Computed values

With HSE06-D3(BJ)//r2SCAN+rVV10, we obtain for the etch step (*O)2SiF2 + HF(g) → (*O)SiF3 + *OH (HF breaking the Si-O back bond; once the site has reacted with 1 HF) on amorphous SiO<sub>2</sub> surface with 1.4 free OH/nm² (reacting Si: initial d(Si-F) = 1.58, 1.58 Å, d(Si-O) = 1.59, 1.60 Å, 1.60 Å bond broken, 1.45 nm² supercell) (remark: r2SCAN+rVV10 missed its lab check on barriers; one patch of a glass that a learned potential made; one site of one small amorphous model; the surface is metastable, as it has a lower form) an E(TS) − E(adsorbed reactants) of 0.99 eV, a TS energy relative to isolated reactants of 0.58 eV and a reverse barrier of 0.91 eV.